With r2SCAN meta-GGA, we obtain for CeCu2Al5 [Immm] an imaginary part of the interband dielectric function at 3 eV of 21 and an imaginary part of the interband dielectric function at 5 eV of 6.9.